compound & theory & thermal trap depth of the first electron [eV] & E_rel (first electron) [eV] \\
\hline
fourfold-coordinated vacancy adjacent to Sc and Y in HfO2 at Δμ(O) = −4.15 eV & VASP (PBEsol, Makov-Payne) & 1.20 & 1.00 \\